Simulation summary

## CoPd4Zn in P4/mmm
PBEsol results
compression modulus: 193 GPa

## Ba5Hf4Se13 in I4/mmm
MACE-MPA-0 (machine-learned potential) results
compression modulus: 51 GPa

## ScTlSe2 in R-3m
r2SCAN results
compression modulus: 48 GPa

## CaMnIrGe2 in I-4m2
LDA results
compression modulus: 125 GPa

## Bi2GaS4I in C2/m
PET-MAD-S 1.6 (machine-learned potential) results
compression modulus: 32 GPa

## MgZrPd2 in P6_3/mmc
r2SCAN results
compression modulus: 128 GPa

## NbAg4 in I4/m
r2SCAN results
compression modulus: 128 GPa

## CsHg in P-1
MACE-MPA-0 (machine-learned potential) results
compression modulus: 5 GPa

## In2GaBP4 in I-42m
r2SCAN results
compression modulus: 88 GPa

## In5Ga3Sb4As4 in R3m
PET-MAD-S 1.6 (machine-learned potential) results
compression modulus: 50 GPa

## LaTiZr6 in P-6m2
MACE-MPA-0 (machine-learned potential) results
compression modulus: 74 GPa

## BeCdHgS3 in Cm
HSE06 results
compression modulus: 68 GPa